DFT results

Compound  System  Theory  Remark  E_th (thermochemical, 0 K) [eV]
gas-phase dissociative ionization e⁻ + AlMe2(OEt) → AlMe(OEt)⁺ + CH3 + 2 e⁻  -  PBE0-D3(BJ)//ωB97X-D3(BJ)  not checked against measurements  9.77
Ru(CO)2⁻ + CO⁺ ion-pair channel of gas-phase Ru(CO)3 under electron impact  -  r²SCAN-D4//ωB97X-D3(BJ)  not checked against measurements  14.24
dissociative electron ionisation of an isolated SnO2 molecule into SnO⁺, atomic oxygen and 2 outgoing electrons  -  PBE0-D3(BJ)//ωB97X-D3(BJ)  not checked against measurements  11.78
gas-phase dissociative ionization e⁻ + InMe2(OSiMe3) → InMe2⁺ + OSiMe3 + 2 e⁻  -  r²SCAN-D4//ωB97X-D3(BJ)  not checked against measurements  9.88
gas-phase dissociative ionization e⁻ + MeCpH → C5H5 (SMILES [C]1=CC=CC1) + CH3⁺ + 2 e⁻  parent molecule: 1-methylcyclopentadiene  PBE0-D3(BJ)//ωB97X-D3(BJ)  -  14.53
Co(CO)⁻ + Cl dissociation channel of electron attachment to an isolated CoCl(CO) molecule  -  ωB97M-V//ωB97X-D3(BJ)  not checked against measurements; unsure, as CCSD(T) disagrees; spin-contaminated  4.11
CF3CF2CFCF2CF2CF3⁻ + F dissociation channel of electron attachment to an isolated C6F14 molecule  parent molecule: perfluorohexane  r²SCAN-D4//ωB97X-D3(BJ)  not checked against measurements  1.99
gas-phase dissociative ionization e⁻ + ZrCl(OMe)2 → ZrCl(OMe)⁺ + OCH3 + 2 e⁻  -  ωB97M-V//ωB97X-D3(BJ)  not checked against measurements  11.61
gas-phase dissociative electron attachment e⁻ + Co(MeCp)2 → Co(MeCp) + MeCp⁻  -  B2GP-PLYP-D3(BJ)//ωB97X-D3(BJ)  not checked against measurements  2.16
electron-impact ion-pair formation from gas-phase SbFBr giving SbBr⁺ and F⁻  -  PBE0-D3(BJ)//ωB97X-D3(BJ)  not checked against measurements  9.24
the gas-phase dissociative electron attachment e⁻ + Re(O)Me → ReMe + O⁻  -  B2GP-PLYP-D3(BJ)//ωB97X-D3(BJ)  not checked against measurements; includes a large, rough spin-orbit shift  5.28
gas-phase dissociative ionization e⁻ + SnMe(NH2)3 → SnMe(NH2)2⁺ + NH2 + 2 e⁻  -  B2GP-PLYP-D3(BJ)//ωB97X-D3(BJ)  not checked against measurements  9.40
the gas-phase dissociative electron attachment e⁻ + GeHMe2Cl → GeHMeCl⁻ + CH3  -  r²SCAN-D4//ωB97X-D3(BJ)  not checked against measurements  1.10
dissociative electron ionisation of an isolated RuH(PF3)2 molecule into Ru(PF3)2⁺, atomic hydrogen and 2 outgoing electrons  -  r²SCAN-D4//ωB97X-D3(BJ)  not checked against measurements  10.00
gas-phase dissociative ionization e⁻ + GeH(OMe)3 → GeH(OMe)2 + OCH3⁺ (rearranged) + 2 e⁻  -  PBE0-D3(BJ)//ωB97X-D3(BJ)  not checked against measurements  11.01
gas-phase dissociative electron attachment e⁻ + ZnH(tBu) → ZnH⁻ + tBu  -  B2GP-PLYP-D3(BJ)//ωB97X-D3(BJ)  not checked against measurements  1.81
electron-impact ion-pair formation from gas-phase IrCl(NH2) giving Ir(NH2)⁺ and Cl⁻  -  CCSD(T)//ωB97X-D3(BJ)  not checked against measurements; a ground state's spin is unsure; spin-contaminated  8.51
gas-phase ion-pair formation e⁻ + HfH(NMe2)3 → Hf(NMe2)3⁺ + H⁻ + e⁻  -  B2GP-PLYP-D3(BJ)//ωB97X-D3(BJ)  not checked against measurements  8.17
dissociative electron ionisation of an isolated HfI3 molecule into HfI2⁺, atomic iodine and 2 outgoing electrons  -  B2GP-PLYP-D3(BJ)//ωB97X-D3(BJ)  not checked against measurements; includes a large, rough spin-orbit shift  10.92
gas-phase dissociative ionization e⁻ + OiPr → Me2CO⁺ + H + 2 e⁻  parent molecule: isopropoxyl radical  B2GP-PLYP-D3(BJ)//ωB97X-D3(BJ)  not checked against measurements  10.00
the gas-phase dissociative electron attachment e⁻ + TeH(SiMe3) → Te(SiMe3) + H⁻  -  ωB97M-V//ωB97X-D3(BJ)  not checked against measurements  1.95
the gas-phase dissociative ionization e⁻ + FeF2 → FeF⁺ + F + 2 e⁻  -  CCSD(T)//ωB97X-D3(BJ)  not checked against measurements  14.04
electron-impact ion-pair formation from gas-phase GaOCl giving GaCl⁺ and O⁻  -  PBE0-D3(BJ)//ωB97X-D3(BJ)  not checked against measurements  11.38
gas-phase dissociative ionization e⁻ + GeMe3(OCH2CF3) → GeMe3⁺ + OCH2CF3 + 2 e⁻  -  B2GP-PLYP-D3(BJ)//ωB97X-D3(BJ)  not checked against measurements  10.50
gas-phase dissociative electron attachment e⁻ + Sn(allyl)Me3 → Sn(allyl)Me2⁻ + CH3  -  ωB97M-V//ωB97X-D3(BJ)  not checked against measurements  1.19
gas-phase reaction e + SiCl2(NH2)2 → NH2⁺ + SiCl2(NH2) + 2e  -  PBE0-D3(BJ)//ωB97X-D3(BJ)  not checked against measurements  15.65
the gas-phase dissociative ionization e⁻ + RuF3(OH) → RuF2(OH)⁺ + F + 2 e⁻  -  PBE0-D3(BJ)//ωB97X-D3(BJ)  not checked against measurements; a ground state's spin is unsure  13.15
gas-phase DEA reaction SnF(NH2) + e⁻ → Sn(NH2) + F⁻  -  B2GP-PLYP-D3(BJ)//ωB97X-D3(BJ)  not checked against measurements  1.86
process SiCl2Br2(g) + e⁻ → SiClBr2(g) + Cl⁺(g) + 2e⁻  -  ωB97M-V//ωB97X-D3(BJ)  not checked against measurements  17.61
dissociative electron ionisation of an isolated NbF2Cl2 molecule into NbF2Cl⁺, atomic chlorine and 2 outgoing electrons  -  B2GP-PLYP-D3(BJ)//ωB97X-D3(BJ)  not checked against measurements  12.40
gas-phase ion-pair formation e⁻ + Ta(NtBu)(OH)2 → Ta(OH)2⁻ + NtBu⁺ (rearranged) + e⁻  -  r²SCAN-D4//ωB97X-D3(BJ)  not checked against measurements  11.35
gas-phase dissociative electron attachment e⁻ + Si(OMe)2 → Si(OMe)⁻ + OCH3  -  B2GP-PLYP-D3(BJ)//ωB97X-D3(BJ)  not checked against measurements  4.39